Simulation summary

Q: What does transition-state theory on optB88-vdW//r²SCAN+rVV10 (no better than guessing on published processes) give for the initial uptake of MoCl5 with no inhibitor on amorphous Si₃N₄ bearing 4.3 NH₂ and 4.3 NH nm⁻² compared with amorphous SiO₂ bearing 4.1 OH nm⁻² (precursor at 10 Pa) (remark: r2SCAN+rVV10 missed its lab check on sticking probabilities; first steps on ideal surfaces, not a film's selectivity; one patch of a glass that a learned potential made; the slab has a lower form; this approach missed its lab check on selectivity; uptake on Si3N4 may be too high; uptake on SiO2 may be too low)?
A: The decadic logarithm of the uptake rate ratio r(Si₃N₄)/r(SiO₂) at 250 °C is 0.0, the decadic logarithm of the uptake rate ratio r(Si₃N₄)/r(SiO₂) at 400 °C is 0.4 and the decadic logarithm of the uptake rate ratio r(Si₃N₄)/r(SiO₂) at 550 °C is 0.5.